First-principles data

surface reaction MoH(CO)3_ads → MoH(CO)2_ads + CO_ads over Mo(110) / harmonic transition-state theory on optB88-vdW//rev-vdW-DF2 (remark: the same calculation in rev-vdW-DF2 missed its lab check on barriers) / log10(kf/s⁻¹) at 200 °C: 10.6 / log10(kf/s⁻¹) at 300 °C: 11.0 / log10(kf/s⁻¹) at 400 °C: 11.2 / log10 of the backward rate constant in site⁻¹ s⁻¹ at 300 °C and unit coverages: 8.8